First-principles data

With WC, we obtain for the point defect Pb(Al) (next to 6 Al, 4 Ni and 4 Ru) in RuRhNiAl3 (space group P4mm) (8.33% Pb) an average DOS within approximately ±0.4 eV of the Fermi level of 0.335 states/eV per atom.
With rev-vdW-DF2, we obtain for NiBi2 (space group Pa-3) an average DOS within approximately ±0.4 eV of the Fermi level of 0.569 states/eV per atom.
Calculations on the point defect Re(Ti) in rock salt titanium nitride (space group Fm-3m) (1 in 16) with DFT (r2SCAN) yield an average DOS within approximately ±0.4 eV of the Fermi level of 0.436 states/eV per atom.
With hybrid DFT (HSE06), we obtain for Ta3V2CN4 (space group P-6m2) an average DOS within approximately ±0.4 eV of the Fermi level of 0.280 states/eV per atom.
Calculations on Sc4Rh8TlInAl2 (space group I4/mmm) with DFT (PBEsol) yield an average DOS within approximately ±0.4 eV of the Fermi level of 0.289 states/eV per atom, a Hill shear modulus of 80.93 GPa, a Hill Young's modulus E_H of 210.2 GPa, a largest normal-mode wavenumber at the simulation cell's Brillouin-zone center of 332.3 1/cm, a mixing enthalpy with respect to P4/mmm Sc2Rh4InAl and P4/mmm Sc2Rh4TlAl of 0.160 meV per atom and a Voigt-Reuss-Hill Poisson ratio ν_VRH of 0.299.
With hybrid DFT (HSE06), we obtain for AgCu2Al4 (space group R-3m) an average DOS within approximately ±0.4 eV of the Fermi level of 0.238 states/eV per atom.
With HISS, we obtain for zeta-Cu10Sn3 (space group P6_3/m) an average DOS within approximately ±0.4 eV of the Fermi level of 0.164 states/eV per atom.
Calculations on LaPt2Zn2 (space group P4/mmm) with HSEsol yield an average DOS within approximately ±0.4 eV of the Fermi level of 0.383 states/eV per atom.